Calculated properties

At the r²SCAN on HSE06 geometries level, the Sc–C complex (Sc<sub>Hf</sub>–C<sub>O</sub>) in m-hafnium oxide (charge +1, spin 1, on the O site with 3 Hf at a mean 2.08 Å, about C1 symmetry, nucleus: C with 1 O at 1.32 Å, 1 Sc at 2.31 Å and 2 Hf at 2.45 to 2.46 Å, part of the defect and with the most spin) (remark: the ground state is unsure) shows a net spin on the atom (in its Voronoi cell) of 1.204 electrons.
According to r²SCAN on HSE06 geometries, the Ga–C complex (Ga<sub>Si</sub>–C<sub>Si</sub>) in 4H-silicon carbide [P6<sub>3</sub>mc] (4H polytype, charge 0, spin 1/2, on the hexagonal site of Si and the quasi-cubic site of Si, about Cs symmetry, nucleus: C with 4 C at 1.59 to 1.68 Å, part of the defect, 1.59 Å from the atom with the most spin) has a net spin on the atom (in its Voronoi cell) of -0.005 electrons.
According to DD-PBE0 on HSE06 geometries, the H–S complex (H<sub>i</sub>–S<sub>Si</sub>) in silicon-I (charge 0, spin 1/2, about C3v symmetry, nucleus: Si with 4 Si at 2.35 to 2.36 Å, 5.88 Å from the atom with the most spin, mean of 3 alike) (remark: the cell is far too small for this state) has a net spin on the atom (in its Voronoi cell) of 0.004 electrons.